{"compound": "cubic TlS", "space_group": "Pa-3", "method": "r2SCAN", "theoretical min. direct gap [eV]": 1.30, "lab value": "TlS (α-NaFeO2 type, R-3m): optical gap 1.0 eV (normal conditions, approximate, optical absorption)"}
{"compound": "RbCdZrF7", "space_group": "Cmcm", "method": "HSE06", "theoretical min. direct gap [eV]": 7.54}
{"compound": "cubic TlBF4", "space_group": "Fm-3m", "method": "HSE06", "theoretical min. direct gap [eV]": 5.19}
{"compound": "rhombohedral AuPSe", "space_group": "R-3", "method": "HSE06", "theoretical min. direct gap [eV]": 1.99}
{"compound": "tetragonal K4OCl2", "space_group": "I4/mmm", "method": "HSE06", "theoretical min. direct gap [eV]": 2.19}
{"compound": "BaSrAu4O4", "space_group": "I-4m2", "method": "HSE06", "theoretical min. direct gap [eV]": 2.29}
{"compound": "orthorhombic RbGeBr3", "space_group": "Pna21", "method": "HSE06", "theoretical min. direct gap [eV]": 2.83}
{"compound": "rhombohedral NaCuNiF6", "space_group": "R3", "method": "HSE06", "theoretical min. direct gap [eV]": 2.87, "theoretical density [g cm⁻³]": 3.95}
{"compound": "orthorhombic BaP2N4", "space_group": "Imm2", "method": "r2SCAN", "theoretical min. direct gap [eV]": 4.37}
{"compound": "monoclinic Ba2Cu2ThS5", "space_group": "C2/m", "method": "r2SCANh", "theoretical min. direct gap [eV]": 1.84, "theoretical density [g cm⁻³]": 5.48, "ΔE vs. competing phases [meV atom⁻¹]": -46}
{"compound": "LaAlF6", "space_group": "Fm-3m", "method": "r2SCAN0", "theoretical min. direct gap [eV]": 10.49, "theoretical density [g cm⁻³]": 3.32, "ΔE vs. competing phases [meV atom⁻¹]": 87}
{"compound": "Cs2GeP2", "space_group": "Ibam", "method": "PBE", "theoretical min. direct gap [eV]": 1.59}
{"compound": "Ag2FeCl4", "space_group": "Cmmm", "method": "HSE06", "theoretical min. direct gap [eV]": 2.91}
{"compound": "monoclinic SrS2O7", "space_group": "C2/c", "method": "PBE", "theoretical min. direct gap [eV]": 5.61}
{"compound": "rhombohedral NaBiTe2", "space_group": "R-3m", "method": "HSE06", "theoretical min. direct gap [eV]": 1.88}
{"compound": "monoclinic LiAlVO3", "space_group": "C2/m", "method": "r2SCAN", "theoretical min. direct gap [eV]": 3.05}
{"compound": "orthorhombic Zn3TaO3F5", "space_group": "Pmm2", "method": "HSE06", "theoretical min. direct gap [eV]": 5.18}
{"compound": "trigonal RbBe2F5", "space_group": "P321", "method": "HSE06", "theoretical min. direct gap [eV]": 9.53}
{"compound": "Ba3PbS4", "space_group": "Pmmm", "method": "HSE06", "theoretical min. direct gap [eV]": 2.85}
{"compound": "tetragonal AgAu4I5", "space_group": "I-42m", "method": "HSE06+D3", "theoretical min. direct gap [eV]": 1.82, "theoretical density [g cm⁻³]": 8.31, "ΔE vs. competing phases [meV atom⁻¹]": 66}
{"compound": "orthorhombic SO2", "space_group": "Aea2", "method": "HSE06", "theoretical min. direct gap [eV]": 4.84}
{"compound": "orthorhombic K3VO4", "space_group": "Pmn21", "method": "HSE06", "theoretical min. direct gap [eV]": 5.55}
{"compound": "monoclinic Lu4Hf3N4S6", "space_group": "Pm", "method": "HSE06", "theoretical min. direct gap [eV]": 1.95, "theoretical density [g cm⁻³]": 7.88}
{"compound": "orthorhombic Na3LuSb2", "space_group": "Ibam", "method": "HSE06", "theoretical min. direct gap [eV]": 1.44}